Calculated properties

formula; case; theory; remark; quadrupole coupling C_Q of ⁶⁷Zn [MHz]; field-gradient asymmetry η
amorphous InGaZnO4 with a low mass density of 4.75 g cm⁻³; "Zn atom (with a share of the trapped electrons; neighbours O at 1.83 and 1.87 Å; nearest metal In at 2.59 Å; 2.25 Å from the defect) at an O vacancy (charge 0; the missing O was bonded to 2 In and 1 Zn; nearest metals In at 1.8 Å, Zn at 2.2 Å, In at 2.5 Å, Ga at 3.3 Å and In at 3.6 Å)"; LAK on r2SCAN geometries; "such values missed their lab check; a learned potential made the glass; includes a lasting rearrangement of the glass; the sign means little, as η is near 1"; 44.4; 0.89